Calculated properties

Ge3Sn8C [P3m1, #156], biaxial ε∥ = +3%, (0001) plane by WC => average DOS within approximately ±0.4 eV of the Fermi level 0.197 states/eV per atom
MnIr2Zn [R-3m, #166] by SOGGA11 => average DOS within approximately ±0.4 eV of the Fermi level 0.638 states/eV per atom, largest on-site spin moment 3.050 μ_B